{"compound": "dithallium telluride (Tl2Te)", "space_group": "P-3m1", "method": "r2SCAN+rVV10", "modulus of elasticity in shear [GPa]": 12, "tensile modulus [GPa]": 31}
{"compound": "HfMgSc2Te6", "space_group": "P-31m", "method": "r2SCAN+rVV10", "modulus of elasticity in shear [GPa]": 22, "tensile modulus [GPa]": 55}
{"compound": "Al25Co21Cu6Ge2", "space_group": "Cmmm", "method": "DFT-r2SCAN", "modulus of elasticity in shear [GPa]": 102, "tensile modulus [GPa]": 255}
{"compound": "Dy5In2Ir2Lu3", "space_group": "F-43m", "method": "DFT-r2SCAN", "modulus of elasticity in shear [GPa]": 34, "tensile modulus [GPa]": 88}
{"compound": "WRe4C3", "space_group": "P63/mmc", "method": "DFT-r2SCAN", "modulus of elasticity in shear [GPa]": 280, "tensile modulus [GPa]": 685}
{"compound": "As4Ba4Sn", "space_group": "P42/nmc", "method": "r2SCAN+rVV10", "modulus of elasticity in shear [GPa]": 19, "tensile modulus [GPa]": 50}
{"compound": "N8ReSc3Ti4", "space_group": "Cm", "method": "DFT-r2SCAN", "modulus of elasticity in shear [GPa]": 172, "tensile modulus [GPa]": 423}
{"compound": "LiMg3IrPtGa2", "space_group": "P3m1", "method": "r2SCAN+rVV10", "modulus of elasticity in shear [GPa]": 36, "tensile modulus [GPa]": 96}
{"compound": "CaCoRuSi2", "space_group": "P4/nmm", "method": "DFT-r2SCAN", "modulus of elasticity in shear [GPa]": 70, "tensile modulus [GPa]": 174}
{"compound": "LiSr2Zn2As3", "space_group": "P63/mmc", "method": "r2SCAN+rVV10", "modulus of elasticity in shear [GPa]": 38, "tensile modulus [GPa]": 93}
{"compound": "Ac3O7Ta", "space_group": "Cmcm", "method": "r2SCAN+rVV10", "modulus of elasticity in shear [GPa]": 68, "tensile modulus [GPa]": 176}
{"compound": "Sn3Zr5", "space_group": "P63/mcm", "method": "DFT-r2SCAN", "modulus of elasticity in shear [GPa]": 59, "tensile modulus [GPa]": 151}